DFT results

LaAu2ZnAl2 (space group P-3m1); DFT (PBEsol); ΔHf -0.57 eV/atom
ordered Ga0.5In0.5Se (space group R3m); DFT (r2SCAN); ΔHf -0.46 eV/atom
Zr3PtCu2Zn3 (space group P-62m); PET-OMat-S (machine-learned potential) (remark: doubtful: it relaxed to a cell whose proportions differ from the given one's by over 8%); ΔHf -0.42 eV/atom
In2Sb2Te5Se (space group Pm); HSE06+D3(BJ); ΔHf -0.28 eV/atom